DFT results

formula	space group	system	functional	mean separation of the defect's carbon atom from 3 neighbouring aluminum atoms [angstrom]
alpha-aluminum(III) oxide	R-3c	C–vacancy complex (C_O–Vac_O), charge 0, C1 symmetry	HSE06 at r2SCAN's lattice	1.867